Computed values

Within r2SCAN meta-GGA, indium incorporated on the cadmium sublattice (In_Cd) (site 2 of 3) in Cd3 Hg1 S6 Zn2 (Cm) (1/9 substitution) is found to have an energy of substitution of 0.9 eV.

Silver incorporated on the gold sublattice (Ag_Au) in β-Ti3Au (1/8 substitution) was studied in GGA-PBEsol, where its energy of substitution equals 1.5 eV.

Phosphorus incorporated on the sulfur sublattice (P_S) (site 2 of 3) in Nb1 S3 Te1 W1 (P3m1) (1/12 substitution) was studied in MACE-MPA-0 (machine-learned potential) (remark: doubtful: it includes the strain energy of another functional's geometry), where its energy of substitution equals 1.2 eV.

Within LAK, indium incorporated on the germanium sublattice (In_Ge) in Al2 Ge2 La1 (P-3m1) (1/12 substitution) (remark: doubtful: it includes the strain energy of another functional's geometry) is found to have an energy of substitution of 0.8 eV.

Phosphorus incorporated on the selenium sublattice (P_Se) in Mg2 S1 Se1 (P-4m2) (1/8 substitution) was studied in r2SCAN meta-GGA, where its energy of substitution equals 3.3 eV.

Within rev-vdW-DF2, aluminum incorporated on the tungsten sublattice (Al_W) in S3 Ta1 Te1 W1 (P3m1) (1/4 substitution) is found to have an energy of substitution of 1.4 eV.

Tin incorporated on the copper sublattice (Sn_Cu) in Cu1 Li1 O6 Os2 (R32) (1/4 substitution) was studied in GGA-PBE (remark: doubtful), where its energy of substitution equals -0.6 eV.

Within PET-MAD-S 1.6+D3(BJ) (machine-learned potential), lead incorporated on the indium sublattice (Pb_In) (site 3 of 4) in As2 Ga1 In4 Sb3 (Cm) (1/12 substitution) is found to have an energy of substitution of 0.9 eV.

Within DFT-LDA, sulfur incorporated on the boron sublattice (S_B) in B1 Ir3 Li3 Zr2 (R3m) (1/4 substitution) (remark: doubtful: it includes the strain energy of another functional's geometry) is found to have an energy of substitution of -0.4 eV.

Within GGA-PBEsol, copper incorporated on the zinc sublattice (Cu_Zn) in Al2 O4 Zn1 (Cmcm) (1/6 substitution) is found to have an energy of substitution of 2.1 eV.

Within SCAN, aluminum incorporated on the germanium sublattice (Al_Ge) (4-fold site) in Ge5 N8 Si1 (R-3m) (1/10 substitution) (remark: doubtful: it includes the strain energy of another functional's geometry) is found to have an energy of substitution of -1.2 eV.

Within rev-vdW-DF2, Sb substituting for Mo in WMoS4 (P-6m2) (1 in 4) (remark: doubtful) is found to have an energy of substitution of 5.5 eV.

Within DFT-LDA, bromine incorporated on the selenium sublattice (Br_Se) (site 2 of 4) in Mo1 Nb2 Se8 W1 (Pmm2) (1/16 substitution) (remark: doubtful: it includes the strain energy of another functional's geometry) is found to have an energy of substitution of -1.0 eV.

Within DFT-LDA, cadmium incorporated on the gallium sublattice (Cd_Ga) (site 2 of 2) in Al3 Ga2 In3 N8 (P3m1) (1/6 substitution) (remark: doubtful: it includes the strain energy of another functional's geometry) is found to have an energy of substitution of 3.3 eV.

Within PET-OMat-S (machine-learned potential), nickel incorporated on the platinum sublattice (Ni_Pt) in Al2 Cu1 Pt1 (P4mm) (1/8 substitution) is found to have an energy of substitution of 0.6 eV.

Within SCAN, zinc incorporated on the platinum sublattice (Zn_Pt) in orthorhombic PtSi (Pnma) (1/16 substitution) (remark: doubtful: it includes the strain energy of another functional's geometry) is found to have an energy of substitution of 2.5 eV.

Germanium incorporated on the gallium sublattice (Ge_Ga) (site 2 of 3) in Cu1 Ga8 Y2 (Cmmm) (1/24 substitution) was studied in PET-OMAD-S (machine-learned potential), where its energy of substitution equals 0.0 eV.

Gallium incorporated on the tin sublattice (Ga_Sn) (site 1 of 5) in C1 Sn1 (P3m1) (1/15 substitution) was studied in PET-OMat-S (machine-learned potential), where its energy of substitution equals 0.1 eV.

Arsenic incorporated on the tellurium sublattice (As_Te) (next to 1 Mo and 2 W) in Mo1 Se4 Te4 W3 (Pmm2) (1/8 substitution) was studied in DFT-LDA (remark: doubtful: it includes the strain energy of another functional's geometry), where its energy of substitution equals 0.7 eV.

Arsenic incorporated on the sulfur sublattice (As_S) (next to 2 Mo and 1 Re) in Mo1 Re1 S2 Te2 (Imm2) (1/8 substitution) was studied in GGA-PBEsol, where its energy of substitution equals 1.5 eV.

Within GGA-PBE, gold incorporated on the palladium sublattice (Au_Pd) in Pb2 Pd1 (I4/mcm) (1/8 substitution) is found to have an energy of substitution of 0.4 eV.

Within DFT-LDA, titanium incorporated on the hafnium sublattice (Ti_Hf) (site 2 of 2) in Hf2 Se3 Te3 Zr1 (P3m1) (1/8 substitution) (remark: doubtful: it includes the strain energy of another functional's geometry) is found to have an energy of substitution of 0.5 eV.

Within GGA-PBE, zirconium incorporated on the titanium sublattice (Zr_Ti) (site 2 of 2) in Ge1 Si3 Ti4 (Fmmm) (1/16 substitution) (remark: doubtful: it includes the strain energy of another functional's geometry) is found to have an energy of substitution of 0.1 eV.

Within GGA-PBE, tungsten incorporated on the hafnium sublattice (W_Hf) in Hf1 Sb4 Sr1 (Aem2) (1/4 substitution) (remark: doubtful) is found to have an energy of substitution of 2.9 eV.